Simulation summary

compound	system	method	remark	adsorption energy (negative if bound) [eV]
InMe3 adsorbed on amorphous SiO2 with 4.1 OH per nm²	coverage 0.69 per nm², intact	RPA@PBEsol//r2SCAN+rVV10	not checked against measurements; one small patch, and a learned potential made the glass; the surface is metastable, as it has a lower form	-0.58
HF adsorbed on bare Ge(111), with adatoms and rest atoms (2×2)	coverage 0.60 per nm², intact	rev-vdW-DF2//r2SCAN+rVV10	the same calculation in r2SCAN+rVV10 missed its lab check	-0.27